First-principles data

Compound & Symmetry & Case & Functional & DOS within ~0.4 eV of E$_{F}$ [states/eV per atom] \\
\hline
Ba$_{3}$Ge$_{2}$In$_{4}$ & No. 12 & V$_{In}$ (q = 0) (next to 1 Ge and 2 In), 27-atom cell & r²SCAN & 0.338 \\
AlNiTi$_{2}$ & No. 123 & V$_{Ni}$ (q = 0), 32-atom cell & mBEEF & 1.035 \\